First-principles data

Crystal	Space group	Functional	Cell volume per atom [Å³/atom]
EuMnCoGe2	I-4m2	DFT (r2SCAN)	18.0
Ba2CuAlF9	P21	r2SCAN+U	14.0
Ni3Sb2	Ibam	DFT (r2SCAN)	15.7
FrKSnS3	C2/m	r2SCAN+rVV10	33.1
Y3RhPtIn3Ge	P-6	DFT (r2SCAN)	21.8
Sc5CoNi4	P4/mmm	DFT (r2SCAN)	15.6
LaMgZnAl	F-43m	DFT (r2SCAN)	22.7
Na8EuSn6	P21/m	DFT (r2SCAN)	31.4
Ba2GaAl4Ge3	P-4m2	DFT (r2SCAN)	23.0
Co2TeSe3	C2/m	r2SCAN+rVV10	19.0
CrCoIr2	Amm2	DFT (r2SCAN)	13.1
alluaudite-type KCu4(AsO4)3	-	DFT (r2SCAN)	12.4
KRhBeH6	P312	DFT (r2SCAN)	10.4
Tl6I5F	C2/m	r2SCAN+rVV10	36.6
Y2WCrSi2C	Cm	DFT (r2SCAN)	16.8
BiOSe	I4/mmm	DFT (r2SCAN)	20.7
CaYbCu2Sb2	P-3m1	DFT (r2SCAN)	22.9
BaMgAg4In2	R-3m	DFT (r2SCAN)	23.8
Sr2PbHfO6	P21/c	DFT (r2SCAN)	14.1
FeTi4(PO4)6	C2	r2SCAN+U	12.7
Sr2Pt3AgGa4	P-4m2	DFT (r2SCAN)	20.2
Hf2V4Ge3C3	C2/c	DFT (r2SCAN)	13.0
Zr3Se2	I4/mmm	r2SCAN+rVV10	21.6
HfNbO4	Cmmm	DFT (r2SCAN)	12.3